Calculated properties

AsCaO8PSr2 (R3m) | DFT (LDA) (remark: doubtful: it includes the strain energy of another functional's geometry) | energy of mixing from Sr2CaP2O8 and Sr2CaAs2O8 in the R-3m structure 9.486 meV/atom